compound  symmetry  theory  result
DyPdZn  P-62m  r2SCAN  elastic constant (C11) 134 GPa; elastic constant (C12) 78.9 GPa; elastic constant (C13) 85.7 GPa; elastic constant (C33) 117 GPa; elastic constant (C44) 31.2 GPa
Ba2SrGa2O6  I4/mmm  r2SCAN  energy above hull 47 meV/atom; cohesive energy 5.19 eV/atom; density 6.14 g/cm³
O₈P₂SrTi  C2/c  r2SCAN  hole mass (along b) 2.7 m_e; hole mass (at 25° from the normal to the ab plane) 3.3 m_e; hole mass (at 25° from a) 20 m_e
AtClSe  P1  r2SCAN+rVV10  mean Bader charge (Se) 0.17 e; mean Bader charge (At) 0.29 e; mean Bader charge (Cl) -0.46 e